[DFT-r2SCAN] BaCuO₄ in P1̄, (011) face, top layer BaO, then O, from the bulk band edges: electron affinity = 3.6 eV
[DFT-HSE06] CaGeMg in Pnma, (001) face, top layer Ca, then Ge, from the bulk band edges: electron affinity = 2.2 eV
[DFT-HSE06] B₂F₁₀HPr in P2₁/m, (001) face, top layer half a layer of F, then F, from the bulk band edges (remark: 4f levels left out): electron affinity = 2.5 eV
[DFT-r2SCAN] ordered ZnTe₀.₁₂₅Se₀.₈₇₅ in F4̄3m, (100) face, top layer half a layer of Zn, then TeSe₃, from the bulk band edges: electron affinity = 3.8 eV
[DFT-HSE06] Sr2ZrTiO6 in I4/m, (110) surface, ending in O over ZrTiO2, from the bulk band edges: electron affinity = 2.6 eV
[DFT-HSE06] AsP₃Si₂Zn₂ in C2, (001) face, top layer half a layer of As, then Zn, from the bulk band edges: electron affinity = 3.3 eV
[DFT-HSE06] MgZnSnF6 in P312, (10-10) surface, ending in Zn over 2 F, from the bulk band edges: electron affinity = 2.1 eV
[DFT-HSE06] BaZrGeO5 in C2/c, (130) surface, ending in 2 O over O, from the bulk band edges: electron affinity = 2.1 eV